DFT results

Q: What does DFT-PBEsol give for YMnAl in P4/nmm?
A: The formation energy is -0.16 eV per atom.

Q: What does PW91 give for Ba4HfO6 in R-3c (remark: doubtful: it includes the strain energy of another functional's geometry)?
A: The formation energy is -2.98 eV per atom.

Q: What does DFT-PBEsol give for ordered Sr₀.₅Ca₀.₅F₂ in R3̄m?
A: The formation energy is -3.95 eV per atom.

Q: What does DFT (r2SCAN) give for CoCu₃ in Fm3̄m (remark: doubtful: it includes the strain energy of another functional's geometry)?
A: The formation energy is 0.16 eV per atom.

Task: estimate the PET-OMAD-S (machine-learned potential) result for MgZnSi₂N₄ in Pc.
Answer: formation energy -1.12 eV per atom

As measured, WSi2 (I4/mmm) has a formation enthalpy of -94.1 kJ/mol (298 K).
Task: estimate the rev-vdW-DF2 result for hexagonal WSi2 in P6422 (remark: doubtful: it includes the strain energy of another functional's geometry).
Answer: formation energy -0.16 eV per atom

Task: estimate the MACE-MPA-0 (machine-learned potential) result for Al₄MgZnO₈ in F4̄3m.
Answer: formation energy -2.96 eV per atom

Q: What does DFT (r2SCAN) give for TaWMo in Amm2?
A: The formation energy is -0.12 eV per atom.

Q: What does DFT-PBEsol give for Ga2Al3P4As in Cm?
A: The formation energy is -0.47 eV per atom.

Task: estimate the PET-MAD-S 1.6 (machine-learned potential) result for LaAgAl3 in I4mm.
Answer: formation energy -0.47 eV per atom

Q: What does rVV10 give for Hf₃MoN₄ in Pmn2₁ (remark: doubtful: it includes the strain energy of another functional's geometry)?
A: The formation energy is -1.21 eV per atom.

Q: What does DFT-PBE give for YSc₂N₃ in Pmmm?
A: The formation energy is -1.79 eV per atom.

Q: What does DFT (LDA) give for Sn₂PtS₂Se₄ in Cm (remark: doubtful: it includes the strain energy of another functional's geometry)?
A: The formation energy is -0.42 eV per atom.

Q: What does PET-MAD-S 1.6 (machine-learned potential) give for HfZr3C2N2 in Cmmm?
A: The formation energy is -1.57 eV per atom.

Task: estimate the MACE-MPA-0+D3(BJ) (machine-learned potential) result for In₆Ga₂Se₅S₃ in P3m1.
Answer: formation energy -0.55 eV per atom

Q: What does PET-OMat-S (machine-learned potential) give for Sn₂Pb₆Se₅TeS₂ in Pm?
A: The formation energy is -0.50 eV per atom.